At the r2SCAN meta-GGA level, a Ga atom (bonded to 4 O; 3.77 Å from the defect) at an O vacancy (charge +2; the missing O was bonded to 1 Ga and 3 Zn; nearest metals Zn at 2.0 Å, Zn at 2.3 Å, Zn at 2.5 Å, Ga at 3.2 Å and Ga at 3.2 Å) in amorphous Ga-Zn oxide (Ga:Zn = 1:1) (remark: such values missed their lab check; a learned potential made the glass; includes a lasting rearrangement of the glass) shows a quadrupole coupling C_Q of ⁷¹Ga of -25.3 MHz and a field-gradient asymmetry η of 0.54.
According to ωB97M-V//ωB97X-D3(BJ), gaseous AgCl(C2H4) (name: chloro(ethylene)silver) has a Cl 3p share of the orbital emptied by vertical ionization of 91 %, a Ag 4d share of the orbital emptied by vertical ionization of 8 % and a root-mean-square radius of the orbital emptied by vertical ionization of 1.4 Å.